Simulation summary

r2SCAN+rVV10 predicts that the (010) surface of BaAc2Pd3 (space group Cmcm) has a γ_surf of 0.4 J/m^2.
VASP (PBEsol) gives Si, doped with 10^20.02 cm⁻³ B, grown at 775 °C (remark: an upper limit) a log10 of the compensating charge density in cm⁻³ of 12.
DFT-r2SCAN gives Ga5Lu3O12 (space group Ia-3d, #230) a magnetic moment per atom of 0.0 μB per atom.
DFT-r2SCAN gives HfO2: polar orthorhombic HfO2 with 3 Si and 1 H added, and 3 Hf removed, in charge state −1, structure 1d07c7 an energy relative to the starting structure of -1.94 eV.
DFT-r2SCAN predicts that MoSb2 (space group C2/m, #12) has a V/N of 21 Å3/atom.
DFT-r2SCAN predicts that BeBr4K2 (space group P2_1/m, #11) has a computed band gap of 5.0 eV.
DFT-r2SCAN gives CaPdAs (space group P63/mmc) a V/N of 21 Å3/atom.
VASP (PBEsol) gives BP:C ([C] = 10^18 cm⁻³, growth temperature 1400 °C, anion share 0) a log10 of the hole concentration in cm⁻³ of 17.86, a log10 of the compensating charge density in cm⁻³ of 16.11 and a chemical potential excess over saturation of -0.344 eV.
r2SCAN+rVV10 gives GaTi4VO12 (space group Cmm2) a heat of formation of -3.0 eV per atom.
DFT-r2SCAN predicts that ScMo6S8 (space group R-3) has a D_calc of 5.47 g/cm^3, a decomposition energy (negative if stable) of 29 meV/atom, a cohesive energy of 5.08 eV per atom and a D(EF) of 0.32 per eV per atom.
DFT-r2SCAN predicts that Ag2Br4Cd (space group Imma, #74) has a computed lowest direct bandgap of 1.70 eV.
HSE06 defect energies in mass action gives Al-doped 4H-SiC (N_Al = 10^17.7 cm⁻³, T_growth = 1500 °C, anion share = 1) a log10 of the hole concentration in cm⁻³ of 16.84, a log₁₀ of the solute saturation concentration in cm⁻³ of 19.28 and a chemical potential excess over saturation of -1.06 eV.
r2SCAN+rVV10 predicts that LuO4SrTl (space group Pnma, #62) has a D_calc of 8.98 g/cm^3, a decomposition energy (negative if stable) of 11 meV/atom and a cohesive energy of 5.52 eV per atom.
r2SCAN+rVV10 predicts that Sr3Sn4Se7 (space group C2) has a heat of formation of -1.3 eV per atom.
DFT-r2SCAN predicts that scheelite O4SrW (space group I4_1/a, #88) has a V/N of 15 Å3/atom.
DFT-r2SCAN predicts that AuTlY (space group F-43m, #216) has a V/N of 26 Å3/atom.